Computed values

Formula; System; Method; Remark; per-cell infrared absorption intensity for light polarized normal to the surface [km/mol]
otherwise H-passivated (110) surface of Si; "band of the Si-B stretch of BH2 bonded to Si (mixed with the motion of the slab's own bonds; one mode per cell) at the reacting site after the step BH3(g) → BH2* + H* (at two bonded surface atoms (bare Si and bare Si)), slab model with a cell area of 1.3 nm²"; GGA-PBEsol; "not checked against measurements; the product may have lower forms"; 0.1